| formula | theory | remark | log10(k_∞/cm³ molecule⁻¹ s⁻¹) at 100 °C | log10(k_∞/cm³ molecule⁻¹ s⁻¹) at 200 °C | log10(k_∞/cm³ molecule⁻¹ s⁻¹) at 300 °C | log10(k_∞/cm³ molecule⁻¹ s⁻¹) at 400 °C |
|---|---|---|---|---|---|---|
| gas-phase ligand exchange between RuF5 and Si2H6 to form RuHF4 and SiH3SiH2F | transition-state theory with Eckart tunneling on PW6B95-D3(BJ)//ωB97X-D3(BJ) | not checked against measurements; in ωB97M-V at 300 °C it's limited by collisions, so only an upper bound; overstated, as the saddle lies below the reactants | -9.5 | -9.5 | -9.6 | -10.0 |